First-principles data

Na3MnThCl9 (space group R-3)
functional: r2SCAN+U+rVV10
calculated E_g^dir: 4.10 eV

Li3InO3 (space group P-31c)
functional: HSE
calculated band gap E_g: 4.74 eV

CuSi2N3 (space group Cmc21)
functional: HSE
calculated band gap E_g: 3.44 eV

LiGaI4 (space group P21/c)
functional: r2SCAN+rVV10
calculated band gap E_g: 2.78 eV

Na11Mn8(PO4)P8 (space group C2)
functional: r²SCAN
ρ: 2.96 g/cm³
ΔE vs. competing phases: 43 meV atom⁻¹
crystal binding energy relative to isolated atoms: 3.57 eV atom⁻¹

U2Cr (space group P6/mmm)
functional: r²SCAN
bulk modulus K: 148 GPa

SrBr (space group Fm-3m)
functional: GGA-PBE
magnetic moment: 0.00 μ_B/atom

V2O3F (space group Pc)
functional: r2SCAN+U
volume per atom: 10.3 A^3/atom

RbFeTe2 (space group I-4m2)
functional: r2SCAN+rVV10
largest site-resolved magnetic moment: 3.42 μ_B
μ_0M_s: 0.00 T

CoTeO4 (space group I41md)
functional: r2SCAN+U
largest site-resolved magnetic moment: 2.58 μ_B
μ_0M_s: 0.00 T
absolute DOS spin polarization at E_F: 0.0 %
magnetic energy difference ΔE = E_other − E_FM (lowest-energy other order): -13 meV per magnetic atom

Cs3AgI4 (space group I-43m)
functional: r2SCAN+rVV10
magnetic moment: 0.00 μ_B/atom

Cs3Zn4Sb5O18 (space group P321)
functional: r2SCAN+rVV10
ρ: 4.97 g/cm³
ΔE vs. competing phases: 48 meV atom⁻¹
crystal binding energy relative to isolated atoms: 4.17 eV atom⁻¹

Cs3Sc2Sb3 (space group P-62m)
functional: HSE
calculated band gap E_g: 0.99 eV

Pd2BeSi (space group P21), no spin
functional: r²SCAN
ρ: 8.21 g/cm³
crystal binding energy relative to isolated atoms: 4.71 eV atom⁻¹
Fermi-level density of states: 0.21 per eV per atom

KGaO2 (space group Pna21)
functional: r²SCAN
magnetic moment: 0.00 μ_B/atom

NbMnAs (space group Pnma), transition: Néel
functional: PBE force theorem
θ_CW (magnetic force theorem): 224 K
width of the magnon spectrum from force-theorem calculations: 196 meV
spin-wave velocity c from force-theorem calculations: 31.6 km/s